First-principles data

[PBEsol] tetragonal Al3Ag2Ni in P4/mmm, No. 123, -0.75% (001) biaxial strain: density of states within about 0.2 eV of the Fermi level = 0.253 states/eV per atom, energy relative to the unstrained cell = 0.521 meV/atom, mean in-plane stress, positive in tension = -0.481 GPa
[LDA] tetragonal CoFe2V in P4/mmm, No. 123, under uniaxial strain of +1.5% in the [100] direction, other dimensions fixed (remark: doubtful): density of states within about 0.2 eV of the Fermi level = 1.078 states/eV per atom, mean Fermi velocity = 2.021 10⁵ m/s, spin polarisation near the Fermi level = -65.99 %, largest spin moment on one atom = 1.707 μB